According to Boltzmann equation in the hybrid HSE06, with Te's mass set to 79, Mg6TeS5 [C2/m] (temperature: 300, mass of: Te, mass: 79.0) has an orientationally averaged κ_ph at T = 300 K from the BTE with HSE06 force constants and an artificial mass for one element of 2.44 W m⁻¹ K⁻¹, a lattice thermal conductivity along the most conductive direction at 300 K from the Boltzmann transport equation (HSE06, atomic mass of one element changed) of 2.68 W m⁻¹ K⁻¹, a HSE06 Boltzmann-transport lattice thermal conductivity κ_l along the poorest-conducting direction at 300 K after mass substitution on one element of 2.07 W m⁻¹ K⁻¹, a lattice thermal conductivity anisotropy ratio κ_max/κ_min at 300 K (BTE, HSE06, one element's mass changed) of 1.30, an average κ_L without isotope scattering at 300 K (HSE06 BTE, one element's mass modified) of 2.46 W m⁻¹ K⁻¹ and a mean frequency-normalised phonon broadening at 300 K from HSE06 Boltzmann transport with one element's atomic mass artificially changed of 4.26 %.